DFT results

compound; space group; theory; result
monoclinic PtPo7O16; C2, monoclinic; r2SCAN; "theoretical density 9.43 g/cm3; decomposition energy (negative if stable) 21 meV per atom; E_coh per atom 3.77 eV/atom"
orthorhombic AlGaTe3; Cmc2_1, orthorhombic; r2SCAN; "theoretical density 4.94 g/cm3; decomposition energy (negative if stable) 49 meV per atom; E_coh per atom 3.08 eV/atom"
Zr2Nb2C3O; R-3m; r2SCAN; "theoretical density 7.32 g/cm3; decomposition energy (negative if stable) 104 meV per atom; E_coh per atom 7.52 eV/atom; electronic density of states at the Fermi level N(E_F) 0.27 per eV per atom"
orthorhombic Zn3Au2; Fdd2, orthorhombic; r2SCAN+rVV10; "theoretical density 12.95 g/cm3; decomposition energy (negative if stable) 36 meV per atom; E_coh per atom 2.71 eV/atom; electronic density of states at the Fermi level N(E_F) 0.22 per eV per atom"